Calculations on the reaction SiH3N(CH3)2* → N(CH3)2* + SiH3* on Co/Si-terminated CoSi(100) precovered with 2.6 acac per nm² (1.56 nm² cell, acac: acetylacetonate) with r2SCAN+rVV10//rev-vdW-DF2 (remark: the same calculation in rev-vdW-DF2 missed its lab check on clean surfaces' barriers; the energy of spin polarization is rev-vdW-DF2's; only an estimate, as no saddle converged; the slab's lower magnetic state isn't used; it binds differently on the clean surface; the clean surface's cell may differ in width) yield a ΔETS relative to the clean surface (gas-phase reference for both) of 2.29 eV.